DFT results

Al2O3(0001) (α phase, clean surface), C atom (bonded to 3 H and O; one of 4 alike) of intact adsorbed Ti(OMe)4, 0.73 nm⁻² coverage by PBEsol ΔSCF on r²SCAN+rVV10 geometries (remark: its lab check passed, but had no case like this) -> binding energy E_b of the carbon 1s level with respect to the vacuum level of the surface without adsorbates (calibrated to one measured line) 291.66 eV